First-principles data

According to r2SCAN+rVV10, Ba2InVO6 in No. 123 has a near-Fermi-level density of states (DOS, window half-width ≈ 0.2 eV) of 0.076 states/eV per atom.

According to GGA-PBE, MnFe2Pt in No. 25 has a near-Fermi-level density of states (DOS, window half-width ≈ 0.2 eV) of 0.805 states/eV per atom, a degree of spin polarisation around EF of -19.13 % and a highest spin moment of any atom of 3.387 μ_B.

At the rSCAN level, La2WS6 in R-3 (at 3 GPa) (remark: doubtful) shows a near-Fermi-level density of states (DOS, window half-width ≈ 0.2 eV) of 0.138 states/eV per atom.

At the GGA-PBEsol level, Ag2MnGeSe4 in No. 121 (on the lattice of Ag2MnGeTe4) (remark: doubtful) shows a near-Fermi-level density of states (DOS, window half-width ≈ 0.2 eV) of 0.056 states/eV per atom and a degree of spin polarisation around EF of 65.29 %.

At the GGA-PBE level, Ta2Ru2CN3 in No. 156 shows a near-Fermi-level density of states (DOS, window half-width ≈ 0.2 eV) of 0.619 states/eV per atom.

At the AM05 level, MnFe3 in No. 166 shows a near-Fermi-level density of states (DOS, window half-width ≈ 0.2 eV) of 1.207 states/eV per atom, a mean Fermi velocity ⟨vF⟩ of 2.606 10⁵ m/s, a degree of spin polarisation around EF of 51.97 % and a highest spin moment of any atom of 2.054 μ_B.

According to r²SCAN, LiRhF6 in No. 148 has a near-Fermi-level density of states (DOS, window half-width ≈ 0.2 eV) of 0.768 states/eV per atom, a degree of spin polarisation around EF of -100 % and a highest spin moment of any atom of 1.241 μ_B.

At the r²SCAN level, Ir2Co3 in No. 71 (-2.25% biaxial strain in the (001) plane) shows a near-Fermi-level density of states (DOS, window half-width ≈ 0.2 eV) of 0.991 states/eV per atom, a degree of spin polarisation around EF of -36.47 % and a highest spin moment of any atom of 1.958 μ_B.

At the WC level, Mo6GaSb in No. 200 shows a near-Fermi-level density of states (DOS, window half-width ≈ 0.2 eV) of 0.512 states/eV per atom.

According to GGA-PBE, bcc Fe in Im-3m (+3% biaxial strain in the (001) plane) has a near-Fermi-level density of states (DOS, window half-width ≈ 0.2 eV) of 1.038 states/eV per atom, a mean Fermi velocity ⟨vF⟩ of 3.562 10⁵ m/s, a highest spin moment of any atom of 2.376 μ_B and a total energy per atom referenced to zero strain of 15.56 meV per atom. Experimentally, unstrained Fe (Im-3m) has an ordered moment of 2.2 μB (for Fe, polarized neutron diffraction).

At the GGA-PBEsol level, a 2D slab of TiSeTe (on the lattice of MoSeTe) shows a near-Fermi-level density of states (DOS, window half-width ≈ 0.2 eV) of 0.830 states/eV per atom.

According to GGA-PBE, Pd (palladium) in No. 225 has a near-Fermi-level density of states (DOS, window half-width ≈ 0.2 eV) of 2.246 states/eV per atom, a mean Fermi velocity ⟨vF⟩ of 2.748 10⁵ m/s, a Hill shear modulus of 42.81 GPa, a Hill Young's modulus EH of 118.4 GPa, a C11 of 200.7 GPa and a C12 of 153.0 GPa. Measurements on it find a shear modulus of 43 GPa (polycrystal), a Young's modulus of 123 GPa (polycrystal, 293 K), a C11 of 227 GPa (cubic, single crystal, 298 K, adiabatic) and a C12 of 175.2 GPa (280 K).

According to LDA, Zr2PtNiSi4 in No. 6 (+2% biaxial strain in the (001) plane) has a near-Fermi-level density of states (DOS, window half-width ≈ 0.2 eV) of 0.326 states/eV per atom.

At the GGA-PBE level, CaLaBi2O6 in No. 225 (on the lattice of CaLaTi2O6) (remark: doubtful) shows a near-Fermi-level density of states (DOS, window half-width ≈ 0.2 eV) of 0.586 states/eV per atom.

According to GGA-PBEsol, AuBr (gold(I) bromide) in No. 225 has a near-Fermi-level density of states (DOS, window half-width ≈ 0.2 eV) of 0.473 states/eV per atom, a mean Fermi velocity ⟨vF⟩ of 4.865 10⁵ m/s, a C11 of 62.34 GPa, a C12 of 69.65 GPa and a C44 of 2.76 GPa.

According to LDA, WMo3N4 in P-6m2 (+3% uniaxial strain along [1-100], other dimensions held) has a near-Fermi-level density of states (DOS, window half-width ≈ 0.2 eV) of 0.379 states/eV per atom, a total energy per atom referenced to zero strain of 17.38 meV per atom and a uniaxial stress (tension positive) of 18.75 GPa.